monoclinic CdAg₄Si₂S₇ [Cc], Ag vacancy, site 4a at 0.22 0.3 0.08, in the growth that favours it most by r2SCAN with HSE06 band edges (remark: further charges may be stable) -> charge-state +1 formation energy (EF at the VB maximum) 0.80 eV, charge-state -1 formation energy (EF at the VB maximum) 1.15 eV